Computed values

HSE06 run on Si3F10 in Pm finished: formation energy from the elements = -3.14 eV per atom
r²SCAN+rVV10 run on BiSr4O3 in R-3m finished: formation energy from the elements = -2.40 eV per atom